{"compound": "non-crystalline In–Ga–Zn oxide with [In]:[Ga]:[Zn] = 1:3:6", "system": "O atom (neighbours Zn at 1.84 Å (which has 4 O), Zn at 1.87 Å (5 O), Zn at 1.93 Å (5 O)), non-defective cell, melt-quench realization 8, spectrum broadened by 1 eV, photon energies calibrated using the experimental ZnO peak", "method": "r²SCAN with a full core hole", "remark": "such values missed their lab check; a learned potential made the glass", "X-ray absorption onset E_onset at the O K edge (0.25 Mb criterion) [eV]": 531.79, "intensity-weighted mean energy of the O K-edge absorption (528–548 eV) [eV]": 538.76, "O K-edge NEXAFS peak position (1st of 3) [eV]": 534.8, "position of the 2nd of 3 oxygen K-edge absorption peaks [eV]": 541.4, "oxygen K-edge NEXAFS peak position (3rd peak out of 3) [eV]": 543.7}
{"compound": "non-crystalline In–Ga–Zn oxide with [In]:[Ga]:[Zn] = 2:3:1", "system": "O atom (neighbours Ga at 1.83 Å (which has 4 O), Ga at 1.84 Å (4 O), Zn at 2.06 Å (4 O)), non-defective cell, melt-quench realization 1, spectrum broadened by 1 eV, photon energies calibrated using the experimental ZnO peak", "method": "r²SCAN with half a core hole", "remark": "such values missed their lab check; a learned potential made the glass", "X-ray absorption onset E_onset at the O K edge (0.25 Mb criterion) [eV]": 532.93, "intensity-weighted mean energy of the O K-edge absorption (528–548 eV) [eV]": 538.95, "O K-edge NEXAFS peak position (1st of 2) [eV]": 535.6, "position of the 2nd of 2 oxygen K-edge absorption peaks [eV]": 538.1}
{"compound": "amorphous Ga-Zn oxide (Ga:Zn = 1:5)", "system": "O atom (of a hydroxyl; neighbours Zn at 2.02 Å (which has 4 O), Zn at 2.06 Å (5 O), Zn at 2.06 Å (4 O); H at 0.975 Å; 0.97 Å from the defect) at interstitial H (charge +1; as a hydroxyl; nearest metals Zn at 2.4 Å, Zn at 2.4 Å, Zn at 2.5 Å, Zn at 2.6 Å and Zn at 2.8 Å), 1 eV broadening, energy scale calibrated to ZnO's measured peak", "method": "r²SCAN with a full core hole", "remark": "such values missed their lab check; a learned potential made the glass; includes a lasting rearrangement of the glass", "X-ray absorption onset E_onset at the O K edge (0.25 Mb criterion) [eV]": 533.79, "intensity-weighted mean energy of the O K-edge absorption (528–548 eV) [eV]": 539.35, "O K-edge NEXAFS peak position (1st of 4) [eV]": 536.0, "position of the 2nd of 4 oxygen K-edge absorption peaks [eV]": 538.4, "oxygen K-edge NEXAFS peak position (3rd peak out of 4) [eV]": 544.2, "O K-edge XAS peak position (4th of 4 peaks) [eV]": 547.0}
{"compound": "non-crystalline In–Ga–Zn oxide with [In]:[Ga]:[Zn] = 1:4:1", "system": "O atom (neighbours Ga at 1.92 Å (which has 4 O), In at 2.15 Å (5 O), Ga at 2.18 Å (5 O), In at 2.19 Å (5 O); 2.5 Å from the defect) at an O vacancy (charge +2; the missing O was bonded to 1 In and 2 Ga; nearest metals In at 2.2 Å, Ga at 2.7 Å, Ga at 2.8 Å, In at 3.3 Å and Ga at 3.5 Å), 1 eV broadening applied, energy calibrant: measured ZnO peak", "method": "LAK with a full core hole on r²SCAN geometries", "remark": "such values missed their lab check; a learned potential made the glass", "X-ray absorption onset E_onset at the O K edge (0.25 Mb criterion) [eV]": 531.64, "intensity-weighted mean energy of the O K-edge absorption (528–548 eV) [eV]": 538.65, "O K-edge NEXAFS peak position (1st of 4) [eV]": 533.0, "position of the 2nd of 4 oxygen K-edge absorption peaks [eV]": 535.4, "oxygen K-edge NEXAFS peak position (3rd peak out of 4) [eV]": 540.5, "O K-edge XAS peak position (4th of 4 peaks) [eV]": 547.0}
{"compound": "amorphous Ga2O3 (a-Ga2O3)", "system": "O atom (neighbours Ga at 1.84 Å (which has 4 O), Ga at 1.99 Å (4 O), Ga at 2.03 Å (5 O)), non-defective cell, melt-quench realization 5, spectrum broadened by 1 eV, photon energies calibrated using the experimental ZnO peak", "method": "r²SCAN with a full core hole", "remark": "such values missed their lab check; a learned potential made the glass", "X-ray absorption onset E_onset at the O K edge (0.25 Mb criterion) [eV]": 532.21, "intensity-weighted mean energy of the O K-edge absorption (528–548 eV) [eV]": 538.44, "O K-edge NEXAFS peak position (1st of 2) [eV]": 533.8, "position of the 2nd of 2 oxygen K-edge absorption peaks [eV]": 538.8}
{"compound": "amorphous Ga-Zn-O with Ga:Zn = 2:1", "system": "O atom (neighbours Zn at 1.85 Å (which has 4 O), Ga at 1.86 Å (4 O), Ga at 1.88 Å (4 O)), non-defective cell, melt-quench realization 8, spectrum broadened by 1 eV, photon energies calibrated using the experimental ZnO peak", "method": "r²SCAN with a full core hole", "remark": "such values missed their lab check; a learned potential made the glass", "X-ray absorption onset E_onset at the O K edge (0.25 Mb criterion) [eV]": 532.69, "intensity-weighted mean energy of the O K-edge absorption (528–548 eV) [eV]": 538.87, "O K-edge NEXAFS peak position (1st of 3) [eV]": 534.3, "position of the 2nd of 3 oxygen K-edge absorption peaks [eV]": 537.0, "oxygen K-edge NEXAFS peak position (3rd peak out of 3) [eV]": 544.7}
{"compound": "non-crystalline In–Ga–Zn oxide with [In]:[Ga]:[Zn] = 10:1:1", "system": "O atom (neighbours In at 2.11 Å (which has 5 O), In at 2.18 Å (5 O), In at 2.19 Å (5 O), In at 2.25 Å (6 O)), non-defective cell, melt-quench realization 7, spectrum broadened by 1 eV, photon energies calibrated using the experimental ZnO peak", "method": "r²SCAN with a full core hole", "remark": "such values missed their lab check; a learned potential made the glass", "X-ray absorption onset E_onset at the O K edge (0.25 Mb criterion) [eV]": 531.38, "intensity-weighted mean energy of the O K-edge absorption (528–548 eV) [eV]": 538.46, "O K-edge NEXAFS peak position (1st of 3) [eV]": 532.9, "position of the 2nd of 3 oxygen K-edge absorption peaks [eV]": 538.2, "oxygen K-edge NEXAFS peak position (3rd peak out of 3) [eV]": 539.7}
{"compound": "amorphous In-Ga-O with In:Ga = 2:1", "system": "O atom (of a hydroxyl; neighbours Ga at 1.90 Å (which has 5 O), In at 2.08 Å (5 O); H at 0.987 Å; 0.99 Å from the defect) at interstitial H (charge +1; as a hydroxyl; nearest metals Ga at 2.5 Å, In at 2.7 Å, In at 2.8 Å, Ga at 3.1 Å and In at 3.1 Å), 1 eV broadening applied, energy calibrant: measured ZnO peak", "method": "r²SCAN with half a core hole", "remark": "such values missed their lab check; a learned potential made the glass; includes a lasting rearrangement of the glass", "X-ray absorption onset E_onset at the O K edge (0.25 Mb criterion) [eV]": 533.54, "intensity-weighted mean energy of the O K-edge absorption (528–548 eV) [eV]": 540.29, "O K-edge NEXAFS peak position (1st of 3) [eV]": 536.6, "position of the 2nd of 3 oxygen K-edge absorption peaks [eV]": 540.0, "oxygen K-edge NEXAFS peak position (3rd peak out of 3) [eV]": 546.6}
{"compound": "amorphous In-Zn-O with In:Zn = 5:1", "system": "O atom (neighbours In at 2.14 Å (which has 6 O), In at 2.21 Å (5 O), In at 2.27 Å (5 O), In at 2.36 Å (5 O); 1.92 Å from the defect) at an O vacancy (charge +2; the missing O was bonded to 2 In and 1 Zn; nearest metals In at 1.9 Å, Zn at 2.0 Å, In at 2.2 Å, In at 3.0 Å and In at 3.2 Å), 1 eV broadening applied, energy calibrant: measured ZnO peak", "method": "LAK with a full core hole on r²SCAN geometries", "remark": "such values missed their lab check; a learned potential made the glass; the structure isn't a minimum in HSE06", "X-ray absorption onset E_onset at the O K edge (0.25 Mb criterion) [eV]": 531.44, "intensity-weighted mean energy of the O K-edge absorption (528–548 eV) [eV]": 537.85, "O K-edge NEXAFS peak position (1st of 2) [eV]": 533.1, "position of the 2nd of 2 oxygen K-edge absorption peaks [eV]": 539.0}
{"compound": "amorphous In-Ga oxide (In:Ga = 1:2)", "system": "O atom (neighbours Ga at 1.85 Å (which has 4 O), Ga at 1.89 Å (4 O), In at 2.45 Å (5 O)), defect-free, quenched sample 8, 1 eV broadening, energy scale calibrated to ZnO's measured peak", "method": "r²SCAN with half a core hole", "remark": "such values missed their lab check; a learned potential made the glass", "X-ray absorption onset E_onset at the O K edge (0.25 Mb criterion) [eV]": 532.17, "intensity-weighted mean energy of the O K-edge absorption (528–548 eV) [eV]": 538.73, "O K-edge NEXAFS peak position (1st of 3) [eV]": 533.9, "position of the 2nd of 3 oxygen K-edge absorption peaks [eV]": 535.5, "oxygen K-edge NEXAFS peak position (3rd peak out of 3) [eV]": 542.8}
{"compound": "amorphous In-Ga-O with In:Ga = 3:1", "system": "O atom (neighbours Ga at 1.85 Å (which has 5 O), In at 2.11 Å (6 O), In at 2.21 Å (7 O), In at 2.26 Å (5 O)), non-defective cell, melt-quench realization 8, spectrum broadened by 1 eV, photon energies calibrated using the experimental ZnO peak", "method": "r²SCAN with a full core hole", "remark": "such values missed their lab check; a learned potential made the glass", "X-ray absorption onset E_onset at the O K edge (0.25 Mb criterion) [eV]": 532.42, "intensity-weighted mean energy of the O K-edge absorption (528–548 eV) [eV]": 538.48, "O K-edge NEXAFS peak position (1st of 3) [eV]": 534.2, "position of the 2nd of 3 oxygen K-edge absorption peaks [eV]": 537.7, "oxygen K-edge NEXAFS peak position (3rd peak out of 3) [eV]": 540.9}
{"compound": "non-crystalline In–Ga–Zn oxide with [In]:[Ga]:[Zn] = 2:1:2", "system": "O atom (of those within 4 Å) whose 1s level changes most at an O vacancy (charge +2)", "method": "r²SCAN with a full core hole", "remark": "such values missed their lab check; a learned potential made the glass; some sites include a lasting rearrangement of the glass", "⟨E_onset⟩ of the O K edge (mean of 31 sites, σ_abs = 0.25 Mb, broadening 1 eV, aligned to exp. ZnO peak) [eV]": 531.70, "lowest O K-edge XAS onset energy among 31 sites (at a cross section of 0.25 Mb, broadened by 1 eV, aligned to the experimental ZnO peak) [eV]": 530.20, "max E_onset of the O K edge (31 sites, σ_abs = 0.25 Mb, broadening 1 eV, aligned to exp. ZnO peak) [eV]": 532.44, "1σ width of the distribution of O K-edge absorption onset energies over 31 sites [eV]": 0.49, "mean O K-edge onset energy of the 3 sites coordinated by 2 In and 1 Ga (at a cross section of 0.25 Mb, 1 eV broadening, aligned to the experimental ZnO peak) [eV]": 531.50, "mean O K-edge absorption onset over the 5 sites bonded to 2 In, 1 Ga and 1 Zn (cross-section threshold 0.25 Mb, 1 eV broadening, calibrated to the measured ZnO peak) [eV]": 531.96}
{"compound": "non-crystalline In–Ga–Zn oxide with [In]:[Ga]:[Zn] = 3:2:1", "system": "O atom (neighbours Ga at 1.96 Å (which has 5 O), Zn at 1.97 Å (4 O), Zn at 2.04 Å (5 O), In at 2.32 Å (6 O)), non-defective cell, melt-quench realization 3, spectrum broadened by 1 eV, photon energies calibrated using the experimental ZnO peak", "method": "LAK with a full core hole on r²SCAN geometries", "remark": "such values missed their lab check; a learned potential made the glass", "X-ray absorption onset E_onset at the O K edge (0.25 Mb criterion) [eV]": 531.77, "intensity-weighted mean energy of the O K-edge absorption (528–548 eV) [eV]": 538.73, "O K-edge NEXAFS peak position (1st of 3) [eV]": 533.5, "position of the 2nd of 3 oxygen K-edge absorption peaks [eV]": 540.6, "oxygen K-edge NEXAFS peak position (3rd peak out of 3) [eV]": 544.9}
{"compound": "amorphous Ga-Zn-O with Ga:Zn = 5:1", "system": "O atom (neighbours Ga at 1.81 Å (which has 4 O), Ga at 1.85 Å (4 O), Zn at 1.99 Å (4 O)), non-defective cell, melt-quench realization 2, spectrum broadened by 1 eV, photon energies calibrated using the experimental ZnO peak", "method": "r²SCAN with a full core hole", "remark": "such values missed their lab check; a learned potential made the glass", "X-ray absorption onset E_onset at the O K edge (0.25 Mb criterion) [eV]": 532.60, "intensity-weighted mean energy of the O K-edge absorption (528–548 eV) [eV]": 538.78, "O K-edge NEXAFS peak position (1st of 4) [eV]": 534.4, "position of the 2nd of 4 oxygen K-edge absorption peaks [eV]": 536.9, "oxygen K-edge NEXAFS peak position (3rd peak out of 4) [eV]": 539.2, "O K-edge XAS peak position (4th of 4 peaks) [eV]": 542.8}
{"compound": "amorphous In-Zn oxide (In:Zn = 1:3)", "system": "O atom (neighbours Zn at 1.98 Å (which has 4 O), Zn at 2.04 Å (4 O), In at 2.20 Å (6 O), In at 2.24 Å (5 O)), defect-free, quenched sample 6, 1 eV broadening, energy scale calibrated to ZnO's measured peak", "method": "r²SCAN with a full core hole", "remark": "such values missed their lab check; a learned potential made the glass", "X-ray absorption onset E_onset at the O K edge (0.25 Mb criterion) [eV]": 531.72, "intensity-weighted mean energy of the O K-edge absorption (528–548 eV) [eV]": 538.28, "O K-edge NEXAFS peak position (1st of 2) [eV]": 533.4, "position of the 2nd of 2 oxygen K-edge absorption peaks [eV]": 543.1}
{"compound": "non-crystalline In–Ga–Zn oxide with [In]:[Ga]:[Zn] = 3:1:1", "system": "O atom (neighbours In at 2.08 Å (which has 5 O), In at 2.20 Å (6 O), In at 2.22 Å (5 O), In at 2.34 Å (5 O); 2.47 Å from the defect) at an O vacancy (charge +2; the missing O was bonded to 3 In and 1 Zn; nearest metals In at 2.2 Å, In at 2.4 Å, Zn at 2.7 Å, In at 2.7 Å and Zn at 2.9 Å), 1 eV broadening applied, energy calibrant: measured ZnO peak", "method": "r²SCAN with a full core hole", "remark": "such values missed their lab check; a learned potential made the glass", "X-ray absorption onset E_onset at the O K edge (0.25 Mb criterion) [eV]": 531.38, "intensity-weighted mean energy of the O K-edge absorption (528–548 eV) [eV]": 538.36, "O K-edge NEXAFS peak position (1st of 2) [eV]": 532.9, "position of the 2nd of 2 oxygen K-edge absorption peaks [eV]": 540.6}